Computed values

crystal  system  functional  remark  result
gaseous BMeI2  name: diiodo(methyl)borane  ωB97M-V//ωB97X-D3(BJ)  -  B 2p component of the MO hosting the attached electron after geometry relaxation of the anion 47 %; I 5p component of the MO hosting the attached electron after geometry relaxation of the anion 22 %; B 2s component of the MO hosting the attached electron after geometry relaxation of the anion 13 %; H 1s component of the MO hosting the attached electron after geometry relaxation of the anion 5 %; excess-electron MO fraction outside the free atoms' occupied AO shells (optimized anion) 12 %; r_rms (added-electron orbital, anion at its optimized geometry) 2.1 Å
gaseous BF2Br  name: bromodifluoroborane  ωB97M-V//ωB97X-D3(BJ)  the ion is at best metastable  B 2p component of the MO hosting the attached electron after geometry relaxation of the anion 32 %; B 2s component of the MO hosting the attached electron after geometry relaxation of the anion 29 %; Br 4p component of the MO hosting the attached electron after geometry relaxation of the anion 14 %; F 2p component of the MO hosting the attached electron after geometry relaxation of the anion 11 %; excess-electron MO fraction outside the free atoms' occupied AO shells (optimized anion) 14 %; r_rms (added-electron orbital, anion at its optimized geometry) 1.9 Å
gaseous B(CH2SiMe3)Cl2  name: dichloro(trimethylsilylmethyl)borane  ωB97M-V//ωB97X-D3(BJ)  the ion is at best metastable  B 2p component of the MO hosting the attached electron after geometry relaxation of the anion 53 %; Cl 3p component of the MO hosting the attached electron after geometry relaxation of the anion 16 %; B 2s component of the MO hosting the attached electron after geometry relaxation of the anion 12 %; excess-electron MO fraction outside the free atoms' occupied AO shells (optimized anion) 9 %; r_rms (added-electron orbital, anion at its optimized geometry) 2.0 Å
gaseous BI  name: boron monoiodide  ωB97M-V//ωB97X-D3(BJ)  -  B 2p component of the MO hosting the attached electron after geometry relaxation of the anion 87 %; I 5p component of the MO hosting the attached electron after geometry relaxation of the anion 8 %; excess-electron MO fraction outside the free atoms' occupied AO shells (optimized anion) 5 %; r_rms (added-electron orbital, anion at its optimized geometry) 1.9 Å